Simulation summary

crystal & case & theory & remark & share of the conduction band edge on Ge [%] & spin splitting of the conduction band edge (minority minus majority) [eV] \\
\hline
InAlP2 (P-4m2) with Ge on 12.5% of the In sites (1.4×10²¹ cm⁻³) & ordered alloy, periodic array of neutral dopants, at the undoped r2SCAN lattice, no spin-orbit coupling & LAK on r2SCAN geometries & not checked against measurements & 9.7 & 0.055 \\